Calculated properties

| Formula | Case | Functional | Remark | Result |
|---|---|---|---|---|
| amorphous Si3N4 with 4.3 NH2 and 4.3 NH per nm² | reaction Mo(NMe2)4 → MoC8H24N4* (in which the surface's N-Si bond parts; Mo(NMe2)4 = tetrakis(dimethylamido)molybdenum), 1.16 nm² cell | HSE06-D3(BJ)//r²SCAN+rVV10 | not checked against measurements; a structure isn't fully relaxed; its edge-sharing tetrahedra may be unusually reactive; one patch of a glass that a learned potential made; other bonds change too; the slab has a lower form | energy change of reaction from isolated reactants to adsorbed products -1.28 eV |
| dissociation of adsorbed Ta(CH<sub>3</sub>O)(NH<sub>3</sub>) to adsorbed Ta(NH<sub>3</sub>) and CH<sub>3</sub>O on N-terminated ε-TaN(10-11) | - | r²SCAN+rVV10//rev-vdW-DF2 | this method puts whole depositions too far uphill | energy of reaction with all species adsorbed separately 0.08 eV |
| elementary step RuCl4* + Zn* → RuCl3* + ZnCl* on Ru(0001) | - | optB88-vdW//rev-vdW-DF2 | this method puts whole depositions too far uphill | energy of reaction with all species adsorbed separately 0.51 eV |
| reaction Al(CH3CH(CH2)CH3)(MeCp)* → Al(MeCp)* + CH3CH(CH2)CH3* on Al/Sc-terminated Al3Sc(111) | - | optB88-vdW//rev-vdW-DF2 | this method puts whole depositions too far uphill | energy of reaction with all species adsorbed separately -0.03 eV |
| reaction MoHCp(CO)3* → MoHCp(CO)2* + CO* on Mo(110) | - | RPBE//rev-vdW-DF2 | this method puts whole depositions too far uphill | energy of reaction with all species adsorbed separately -0.77 eV |
| methylated amorphous SiO2 (a model of SiOCH), with 2.8 Si-CH3 and 1.4 OH per nm², carrying the product of O-H* + Ru(cymene)(chd) → O-Ru(cymene)(chd·H)* | reaction Ru(cymene)(chd·H)* + H2 → Ru(chd·H)(H2)* + cymene (with further changes of bonds), 1.45 nm² cell | optB88-vdW//r²SCAN+rVV10 | not checked against measurements; one patch of a glass that a learned potential made; other bonds change too; the slab may have a lower form | energy change of reaction from isolated reactants to adsorbed products 0.41 eV; overall reaction energy, separated reactants to separated products 1.35 eV; ΔE<sub>des</sub> (gaseous product) 0.93 eV |
| Si(111) surface with each topmost Si atom bonded to one H atom | etch step (*Si)GeH2(OH) → *Si(OH) + GeH2(g) (GeH2 leaving), 1.15 nm² cell | HSE06-D3(BJ)//r²SCAN+rVV10 | r2SCAN+rVV10 missed its lab check on desorption | ΔE<sub>rxn</sub> (to separated products) 1.77 eV |
| F-terminated m-ZrO<sub>2</sub>(-111) (18.0 F nm⁻²) | ligand transfer F* + SiCl2(CH3)2 → Cl* + SiFCl(CH3)2, which hands Cl to a top Zr atom (originally bonded to 5 F and 3 O), 1.33 nm² cell | r²SCAN+rVV10 | not checked against measurements; the product has a lower form; the starting site has a lower form; the surface is metastable, as it has a lower form | overall reaction energy, separated reactants to separated products 0.73 eV; energy to desorb the gaseous product 1.22 eV |